r²SCAN run on underdense amorphous InGaZnO₄ of density 4.75 g/cm³, Ga atom (bonded to 4 O; 3.12 Å from the defect) at an O vacancy holding one H (charge -1; as H on metal; the missing O was bonded to 2 In and 1 Ga; nearest metals Ga at 1.9 Å, In at 2.0 Å, In at 2.2 Å, Zn at 3.3 Å and Zn at 3.4 Å) (remark: such values missed their lab check; a learned potential made the glass; the structure isn't a minimum in HSE06; metals trap two of the electrons, and in HSE06 such forms are almost never as stable as charge +1) finished: C_Q (e²qQ/h) of ⁷¹Ga = -12.6 MHz, asymmetry parameter of the nuclear quadrupole interaction = 0.60